{"formula": "monoclinic thallium magnesium tin sulfide (Tl₂MgSn₂S₆)", "sg": "C2/m", "xc": "r2SCAN+rVV10", "mh at 11° to the (001) plane normal [mₑ]": 0.19, "effective hole mass parallel to b [mₑ]": 1.6, "effective mass of holes at 11° to the a-axis [mₑ]": 2.2}
{"formula": "orthorhombic Mg₃(AsO₄)₂ (trimagnesium diarsenate)", "sg": "Cmce", "xc": "DFT-r2SCAN", "effective hole mass parallel to b [mₑ]": 1.1, "mh* (∥ a) [mₑ]": 9.1, "mh* along c [mₑ]": 40}
{"formula": "triclinic strontium silver bromide (SrAgBr₆)", "sg": "P1̄", "xc": "r2SCAN+rVV10", "effective mass of holes at an angle of 12° to [111̄] [mₑ]": 1.2, "effective hole mass along a direction tilted 22° from the normal to the b–c plane [mₑ]": 15, "effective mass of holes at an angle of 7° to [11̄1̄] [mₑ]": 21}
{"formula": "orthorhombic Rb₂Te₂O₇", "sg": "Pbam", "xc": "DFT-r2SCAN", "mh* along c [mₑ]": 1.2, "mh* (∥ a) [mₑ]": 3.8}
{"formula": "MnPdAsO6", "sg": "C2/c", "xc": "r2SCAN+U", "effective hole mass parallel to b [mₑ]": 1.4, "effective mass of holes at 9° to the c-axis [mₑ]": 2.0, "effective hole mass along a direction tilted 9° from the normal to the b–c plane [mₑ]": 6.1}
{"formula": "orthorhombic rubidium lutetium zinc sulfide (RbLuZnS₃)", "sg": "Cmcm", "xc": "r2SCAN+rVV10", "mh* (∥ a) [mₑ]": 0.32, "mh* along c [mₑ]": 2.3, "effective hole mass parallel to b [mₑ]": 4.9}
{"formula": "Tl2PbUSe4", "sg": "P2/m", "xc": "r2SCAN+rVV10", "effective hole mass parallel to b [mₑ]": 0.69, "[101] hole mass [mₑ]": 9.9, "effective mass of holes at an angle of 5° to [101̄] [mₑ]": 48}
{"formula": "monoclinic CsScGeS₄", "sg": "P2₁/m", "xc": "r2SCAN+rVV10", "effective hole mass parallel to b [mₑ]": 0.46, "effective mass of holes at 2° to the a-axis [mₑ]": 23}
{"formula": "SnO(SeO3)", "sg": "Ima2", "xc": "DFT-r2SCAN", "mh* along c [mₑ]": 0.96, "mh* (∥ a) [mₑ]": 2.7, "effective hole mass parallel to b [mₑ]": 17}
{"formula": "monoclinic thallium gallium fluoride (TlGaF₄)", "sg": "C2/c", "xc": "DFT-r2SCAN", "effective mass of holes at 4° to the c-axis [mₑ]": 3.4, "effective hole mass parallel to b [mₑ]": 5.2, "effective hole mass along a direction tilted 4° from the normal to the b–c plane [mₑ]": 20}
{"formula": "triclinic CuSeO₃ (cupric selenite)", "sg": "P1̄", "xc": "DFT-r2SCAN", "effective mass of holes at 5° to the a-axis [mₑ]": 8.8}
{"formula": "orthorhombic Tl₂PdBrCl₃", "sg": "Amm2", "xc": "r2SCAN+rVV10", "mh* (∥ a) [mₑ]": 0.44, "effective hole mass parallel to b [mₑ]": 0.59, "mh* along c [mₑ]": 0.80}
{"formula": "triclinic C₂₀H₁₀CoN₁₂", "sg": "P1̄", "xc": "r2SCAN+rVV10", "effective mass of holes at 10° to the a-axis [mₑ]": 5.3, "hole effective mass at 11° from the b axis [mₑ]": 8.9}
{"formula": "RbPdPaS3", "sg": "Cmcm", "xc": "r2SCAN+rVV10", "mh* (∥ a) [mₑ]": 0.71, "mh* along c [mₑ]": 3.7, "effective hole mass parallel to b [mₑ]": 25}
{"formula": "ZnV2O(PO4)2", "sg": "Pnma", "xc": "r2SCAN+U", "effective hole mass parallel to b [mₑ]": 2.4, "mh* along c [mₑ]": 7.3, "mh* (∥ a) [mₑ]": 8.5}
{"formula": "Tl2HgCl3F", "sg": "Immm", "xc": "r2SCAN+rVV10", "effective hole mass parallel to b [mₑ]": 0.34, "mh* (∥ a) [mₑ]": 0.59, "mh* along c [mₑ]": 14}